DFT results

Compound  Symmetry  System  Functional  Remark  Result
intermetallic Ni2Al3  P-3m1, no. 164  Mo atom occupying an Al lattice site, the lowest of the inequivalent sites, rich limits set by the pure elements or spontaneous vacancies, ignoring other compounds  optB86b-vdW on r²SCAN geometries  not checked against measurements  solution energy of Mo under Ni-rich conditions, relative to bulk Mo 1.36 eV; solution energy of Mo under Al-rich conditions, relative to bulk Mo 2.38 eV
Y_i in amorphous Ru80P20  -  relaxed from the largest voids, mean over sites  r2SCAN  not checked against measurements; a learned potential made the glass  solution energy referenced to bulk Y -0.41 eV
tantalum nitride Ta4N3  I4/mmm, no. 139  Mg atom occupying a Ta lattice site, vacancy-ordered rock-salt structure, the lowest of the inequivalent sites  PBEsol on r²SCAN geometries  not checked against measurements  heat of solution of magnesium (references: bulk Mg and bulk Ta) 0.15 eV
vanadium(III) nitride  P-6m2, no. 187  Mo atom occupying a vanadium lattice site  optB86b-vdW on r²SCAN geometries  not checked against measurements  heat of solution of molybdenum (references: bulk Mo and bulk V) 1.19 eV
columbium carbide  Fm-3m, no. 225  Zn atom occupying a C lattice site, rich limits set by the pure elements or spontaneous vacancies, ignoring other compounds  r2SCAN  not checked against measurements  solution energy of Zn under Nb-rich conditions, relative to bulk Zn 3.31 eV; solution energy of Zn under C-rich conditions, relative to bulk Zn 3.37 eV
Hf  P63/mmc  La on Hf's site  r2SCAN  not checked against measurements  solution energy of La relative to bulk La 1.18 eV
rhodium aluminide  Pm-3m, no. 221  Sn atom occupying an Al lattice site  optB86b-vdW on r²SCAN geometries  not checked against measurements  heat of solution of tin (references: bulk Sn and bulk Al) 2.29 eV
Mg_i in amorphous Na2Si2O5  -  charge +2, Fermi level at mid-gap, mean over cells' lowest sites  HSE06 on r²SCAN geometries  not checked against measurements; a learned potential made the glass  incorporation energy relative to an isolated Mg atom -4.88 eV
ditantalum carbide  P-3m1, no. 164  Fe interstitial  r2SCAN  not checked against measurements  solution energy of Fe relative to bulk Fe 4.57 eV
titanium monosilicide  Pnma, no. 62  Ru atom occupying a Si lattice site  optB86b-vdW on r²SCAN geometries  not checked against measurements  heat of solution of ruthenium (references: bulk Ru and bulk Si) 1.60 eV
borosilicate glass with four B to 15 Si (modelled as Si30B8O72)  -  one He atom, at one cell's lowest site, centred 3.09 Å from the nearest atom of the undisturbed glass, closest contact He to O 3.10 Å  r²SCAN on r²SCAN+rVV10 geometries  not checked against measurements; the glass is a bond-switching model  incorporation energy E_inc (free-gas reference, negative means bound) -0.01 eV
niobium nitride Nb4N3  I4/mmm, no. 139  F bound to the N vacancy, the lowest of the inequivalent N sites, F next to 6 Nb, including the vacancy's formation, F taken from F2 gas, removed N referred to the pure element  r2SCAN  not checked against measurements  solution energy E_sol excluding zero-point energy 0.35 eV; dissolution energy including zero-point vibrational energy 0.37 eV
extra Mo atom in amorphous SiOₓ with x = 1.75  -  charge 0, mean over cells' lowest sites  r2SCAN  not checked against measurements; the glass is a bond-switching model  solution energy referenced to bulk Mo 4.47 eV; incorporation energy relative to an isolated Mo atom -1.14 eV
Ti_i in amorphous Ta39Al14N47  -  relaxed from the largest voids, mean over sites  r2SCAN  not checked against measurements; a learned potential made the glass  solution energy referenced to bulk Ti -0.05 eV
an extra Zn atom in amorphous HfO2  -  charge 0, mean over cells' lowest sites  HSE06 on r²SCAN geometries  not checked against measurements; a learned potential made the glass; charge or spin leaves the guest in some cells; the glass settled further in some cells  incorporation energy relative to an isolated Zn atom 0.72 eV
Ru2Al3  I4/mmm  interstitial C, most stable site, C next to 2 Al and 4 Ru, C taken from CH4 with release of H2  PBEsol on rescaled r²SCAN geometries  not checked against measurements  solution energy E_sol excluding zero-point energy 2.90 eV; solution energy with zero-point vibrational energy (ZPVE) evaluated at the r2SCAN level 2.36 eV